First-principles data

According to DFT (r2SCAN), rhombohedral Sr$_2$Rh$_3$Ir (R$\bar{3}$m) has a d(log moment)/d(log volume) of 3.34 and a bulk modulus B of 127 GPa. According to DFT (r2SCAN), hexagonal Nb$_4$InC$_2$N (P$\bar{6}$m2) has a formation energy from the elements of -0.7 eV atom⁻¹.